DFT results

| crystal | symmetry | case | functional | result |
|---|---|---|---|---|
| Be4VS5 | P3m1, no. 156 | - | r2SCAN+rVV10 | magnetic moment 0.00 μB/atom |
| Mo2Te3Se | P63/mmc | temperature: 300 | Boltzmann equation in PET-MAD, on a structure that the potential relaxed and DFT didn't | directionally averaged lattice contribution to the thermal conductivity at 300 K (MLFF + BTE) 18.90 W/m·K; isotopically pure mean κ_L at 300 K (MLIP, BTE) 19.64 W/m·K; average fractional linewidth Γ/ω at T = 300 K from the phonon BTE with an ML potential 0.51 %; relative coherence contribution to the lattice thermal conductivity at 300 K (BTE, machine-learned potential) 0.91 %; proportion of heat-carrying phonon scattering due to 4-phonon interactions at 300 K (Peierls-Boltzmann equation, machine-learning force field) 3.6 %; MLIP-BTE mean free path Λ_50 at 50% thermal conductivity accumulation at 300 K 202.3 nm |
| MgV3O7 | Cm, no. 8 | - | r2SCAN+U | shear modulus of elasticity 39 GPa; tensile modulus 103 GPa |
| CaSbS2F | Pca2_1, no. 29 | - | DFT (r2SCAN) | ε_elec from r2SCAN 9.00 |